Computed values

* amorphous SiO2 with 4.1 F per nm², surface O atom (bonded to Si, and to Mo of the adsorbate; 0.1 Å above the adsorbate-free surface's top heavy atom) beside reacted MoOCl4 (split into Cl3MoO (on O) and Cl (on Si)), coverage 0.69 per nm²: HSE06 ΔSCF on r²SCAN+rVV10 geometries (remark: its lab check passed, but had no case like this; one small patch, and a learned potential made the glass; the surface is metastable, as it has a lower form; other products may be lower) O 1s XPS binding energy referred to the vacuum level of the surface before adsorption and calibrated to a single measured peak 538.05 eV, O 1s core-level shift with respect to the substrate line -0.75 eV
* bare a-Al₂O₃, surface O atom (bonded to 3 Al; 3.2 Å below the adsorbate-free surface's top heavy atom) beside reacted H2O (split into OH (on Al) and H (on O)), at a coverage of 0.90/nm²: r²SCAN ΔSCF on r²SCAN+rVV10 geometries (remark: one small patch, and a learned potential made the glass; other products may be lower) O 1s XPS binding energy referred to the vacuum level of the surface before adsorption and calibrated to a single measured peak 537.07 eV, O 1s core-level shift with respect to the substrate line 0.20 eV, O 1s CLS in the initial-state approximation, relative to the substrate peak 0.43 eV, final-state contribution to the O 1s core-level shift relative to the substrate peak -0.23 eV
* hydroxylated m-HfO₂(1̄11) slab with 2.3 singly coordinated and 2.3 bridge-bonded OH groups per nm² of surface, surface O atom (bonded to Hf, and to Hf of the adsorbate; accepting an H bond from O; level with the adsorbate-free surface's top heavy atom) beside the adsorbed product of the step O-Hf(NMe2)3* → O-Hf(NMe2)(NMeCH2)* + HNMe2 (earlier: Hf(NMe2)4 binds at O-H and loses NMe2 as HNMe2), at a coverage of 0.76/nm²: HSE06 ΔSCF on r²SCAN+rVV10 geometries (remark: its lab check passed, but had no case like this; the product may have lower forms) O 1s XPS binding energy referred to the vacuum level of the surface before adsorption and calibrated to a single measured peak 534.98 eV, O 1s core-level shift with respect to the substrate line -0.22 eV